r2SCAN predicts that Mg<sub>6</sub>Rh<sub>2</sub>Pt (P-3m1) (+2% biaxial strain parallel to (0001)) has a reflectance R at λ = 589 nm of 53.77 %, an index of refraction at 589 nm of 2.256, an extinction coefficient at 589 nm of 2.986 and an extinction coefficient at 193 nm of 1.585.
r2SCAN+rVV10 gives FeNi<sub>9</sub>Pd<sub>2</sub> (P4/mmm) a D(E) averaged from about 0.4 eV below to about 0.4 eV above E<sub>F</sub> of 0.937 states/eV per atom, a spin polarisation in the vicinity of the Fermi level of -69.82 % and a largest atomic spin magnetic moment of 3.134 Bohr magnetons.
r2SCAN gives FeZn6Ga6 (C2/m) an atomic volume of 15.4 Å3/atom.
MACE-MPA-0 (machine-learned potential) gives Ba2FeBiO6 (Fm-3m) (remark: not the ground state) a min. optical phonon freq. at Γ (imag. as negative) of -37.22 1/cm.
rVV10 gives C10H6O6 (C2/c) (at 1 GPa) (remark: without LO-TO splitting) an ω<sub>max</sub>(Γ) of 3230 1/cm.
BEEF-vdW predicts that PdF2-type NiF2 (Pa-3) has a net magnetic moment μ of 0.67 Bohr magnetons per atom.
BEEF-vdW predicts that InSbSe4 (P-1) (remark: doubtful: it includes the strain energy of another functional's geometry) has an E<sub>f</sub> of -0.20 eV atom⁻¹.
r2SCAN gives Ag4Ge2S4TeSe (Cm) (+2% biaxial strain in the (001) plane, other dimensions held) a m<sub>h</sub>* (harmonic average over directions) of 0.268 m_e, an elastic strain energy of 6.309 meV/atom and a mean biaxial stress (tension positive) of 2.091 GPa.
HSE06 predicts that Pb<sub>2</sub>In<sub>2</sub>O<sub>5</sub> (Immm) has a theoretical minimum direct band gap of 1.978 eV.
PET-OMat-S (machine-learned potential) gives Mo2Co3Si (P63/mmc) a K<sub>0</sub> of 232 GPa.
r2SCAN predicts that Sr4WSnO8 (P4/mmm) has an index of refraction at 589 nm of 1.714, an index of refraction at 193 nm of 2.187 and an extinction coefficient at 193 nm of 0.631.
HSE06 predicts that BaNiS2O8 (R-3) has a largest atomic spin magnetic moment of 1.781 Bohr magnetons and a median energy of optical excitations of 15.49 eV.